Simulation summary

an O vacancy with added 2 H near the interface of orthorhombic Hf0.5Zr0.5O2(100) on amorphous SiO2, 1.8 Å into the orthorhombic Hf0.5Zr0.5O2 from interface 1
functional: TASK
remark: one site in one model; shallow levels aren't counted; the passivant doesn't stay bonded at the defect; the defect moves or rebonds away from this site
stable charge with the Fermi level at the VBM of orthorhombic Hf0.5Zr0.5O2: 4 e
stable charge with the Fermi level at the CBM of orthorhombic Hf0.5Zr0.5O2: -2 e